Calculated properties

Task: estimate the HSE06 result for CdPb2STe2 (P-3m1, trigonal).
Answer: calculated widest gap near the Fermi level 0.756 eV and calculated gap between filled and empty levels 0.756 eV

Q: What does optPBE-vdW give for ThMn12 (I4/mmm)?
A: The density of states within about 0.4 eV of the Fermi level is 1.444 states/eV per atom, the spin polarisation near the Fermi level is -4.64 % and the largest spin moment on one atom is 1.058 μB.

Task: estimate the r²SCAN+D3(BJ) result for zirconium ditelluride (Cmc21, orthorhombic).
Answer: lattice constant a 3.988 Å, lattice constant b 6.890 Å, lattice constant c 13.75 Å, density 6.092 g/cm³, mean distance to the nearest neighbour 2.900 Å and mean distance from Te to its 3 nearest neighbours 2.903 Å
Experimentally, ZrTe2 (P-3m1) has a density of 6.38 g/cm³.

Task: estimate the PET-OMAD-S (machine-learned potential) result for Cd3ZnTe4 (Pmc21).
Answer: shear modulus (Hill average) 15.14 GPa, Young's modulus (Hill average) 40.54 GPa, Poisson's ratio (Hill average) 0.339, longitudinal speed of sound in a polycrystal 3.268 km/s, transverse speed of sound in a polycrystal 1.613 km/s and elastic Debye temperature 168.8 K

Q: What does HSE06 give for FeSrB(100) (P4/nmm, tetragonal) (film 5.5 angstroms in thickness)?
A: The calculated band gap is 0.00 eV.

Q: What does HSE06 give for Hf2Ga2Al (Fdd2)?
A: The density of states within about 0.4 eV of the Fermi level is 0.386 states/eV per atom.

Task: estimate the rev-vdW-DF2 result for scandium monoxide (R-3m, rhombohedral).
Answer: calculated band gap 0.00 eV

Task: estimate the r²SCAN+rVV10 result for Ga3NP2(010) (Imm2, orthorhombic) (film 21.9 angstroms in thickness).
Answer: ionization potential 5.50 eV

Q: What does HSE06 give for the (010) surface of Pb5SSe3Te (Cm) (6.5 Å film)?
A: The ionization potential is 4.89 eV.

Q: What does HSE06 give for a neutral magnesium-on-aluminum antisite (MgAl) in Al2CuPd2Y3Mg (Amm2, orthorhombic) (simulation box of 36 atoms)?
A: The density of states within about 0.4 eV of the Fermi level is 0.511 states/eV per atom.

Task: estimate the r2SCAN result for PbTlBr3(100) (Cmcm, orthorhombic) (film 8.7 angstroms in thickness).
Answer: electron affinity 3.02 eV

Task: estimate the r2SCAN result for phosphorus replacing tellurium (PTe) in SnPd6Te2 (P-62m, hexagonal) (1 out of 6).
Answer: density of states within about 0.4 eV of the Fermi level 0.429 states/eV per atom

Task: estimate the TM result for a neutral boron interstitial defect (B_i) in Ir9HfSc2 (P4/mmm, tetragonal) (24-atom supercell, elemental reference states) (remark: doubtful: it includes the strain energy of another functional's geometry).
Answer: defect formation energy -1.71 eV

Q: What does PBEsol+DMFT give for Cu6Co8RuFe (Fmmm, orthorhombic)?
A: The calculated band gap is 0.00 eV.

Q: What does HSE06+D3(BJ) give for V2NbS6 (Cm, monoclinic)?
A: The energy of formation is -1.19 eV per atom.

Q: What does r2SCAN give for BiPd6Zr (P4/mmm, tetragonal)?
A: The lattice constant a is 4.044 Å and the lattice constant c is 8.135 Å.

Q: What does r2SCAN give for Ga3Al3P5As (P1, triclinic)?
A: The energy of formation is -0.62 eV per atom.

Task: estimate the HSE06+D3(BJ) result for Bi substituting for Te in HfSTe (P-3m1) (1 in 8).
Answer: density of states within about 0.4 eV of the Fermi level 0.242 states/eV per atom

Task: estimate the HSE06 result for antimony replacing bismuth (SbBi) (8-fold site) in Bi2CuCa (P4/nmm, tetragonal) (1 out of 16).
Answer: substitution energy -0.06 eV

Q: What does PBEsol give for PdIrBaO6(11-20) (P312, trigonal) (film 10.5 angstroms in thickness)?
A: The work function is 5.80 eV.

Q: What does HSE06+D3(BJ) give for an isolated sheet of SbSeCl (P3m1, trigonal) (4-layer stack)?
A: The calculated band gap is 0.00 eV.

Task: estimate the optB88-vdW result for AuHS (Aem2, orthorhombic) (remark: doubtful: it includes the strain energy of another functional's geometry).
Answer: energy of formation -0.16 eV per atom

Q: What does PBEsol give for the (100) surface of MnGaAl2 (I4/mmm) (5.6 Å film)?
A: The work function is 4.63 eV.

Q: What does r2SCAN give for a neutral Al-on-Y antisite (next to 2 Al and 5 Ga) in Y4Ga3Al (Pmm2) (32-atom cell)?
A: The mean outward shift of the defect site's first shell of neighbours is 0.018 Å and the largest shift of a host atom is 0.133 Å.

Q: What does AM05 give for FeRu2HfC (P4/mmm, tetragonal)?
A: The density of states within about 0.4 eV of the Fermi level is 0.538 states/eV per atom.

Q: What does AM05 give for Zn2Hg2OF6 (Fd-3m, cubic)?
A: The calculated widest gap near the Fermi level is 0.794 eV and the calculated gap between filled and empty levels is 0.794 eV.

Q: What does r²SCAN+rVV10 give for BPSe4 (I-4) (remark: doubtful: it includes the strain energy of another functional's geometry)?
A: The energy of formation is -0.14 eV per atom.

Q: What does PBEsol give for PtGdSi(100) (I41md, tetragonal) (film 8.2 angstroms in thickness)?
A: The mean distance to the nearest neighbour is 2.545 Å, the distance between the film's outermost nuclei is 6.376 Å and the shortest distance between two atoms is 2.306 Å.

Task: estimate the r2SCAN result for Ti5Zr2HfN8 (R3m, rhombohedral).
Answer: density of states within about 0.4 eV of the Fermi level 0.392 states/eV per atom

Task: estimate the LDA result for Cr3Si-type PtTi3.
Answer: density of states within about 0.4 eV of the Fermi level 1.276 states/eV per atom

Task: estimate the MS0 result for BiIrY(10-10) (P-62m, hexagonal) (film 13.1 angstroms in thickness) (remark: doubtful: it includes the strain energy of another functional's geometry).
Answer: surface energy 1.16 J/m²

Task: estimate the HSE06+D3(BJ) result for titanium replacing hafnium (TiHf) in Zr3HfSTe7 (P3m1, trigonal) (1 out of 4).
Answer: density of states within about 0.4 eV of the Fermi level 0.205 states/eV per atom